We ran r²SCAN with a full core hole on an O atom (neighbours Ga at 1.85 Å (which has 4 O), Ga at 1.94 Å (5 O), Ga at 2.05 Å (5 O); 2.5 Å from the defect) at an O vacancy (charge +2; the missing O was bonded to 3 Ga; nearest metals Ga at 2.2 Å, Ga at 2.5 Å, Ga at 2.5 Å, Ga at 3.0 Å and Ga at 3.6 Å) in amorphous Ga2O3 (1 eV broadening, energy scale calibrated to ZnO's measured peak) (remark: such values missed their lab check; a learned potential made the glass) and found that its peak energy of the O K-edge absorption (5th of 5 peaks) is 544.6 eV.

We ran ωB97M-V/SMD//B3LYP-D4 on the intermediate in the aqueous cleavage of the Si-C bond of Si(OSiH3)2(OH)-CH3 (a cluster model of a low-k organosilicate) by two HF (3 further explicit waters, etchant at 1 mol/L, its parts already together, associative path; at this point: adduct) and found that its Si-C Wiberg bond order (bond to the leaving group) is 0.78, its intrinsic atomic orbital charge on the central Si is 1.82 e, its intrinsic atomic orbital charge on the leaving C is -0.92 e and its Si-F Wiberg bond order (new bond) is 0.48.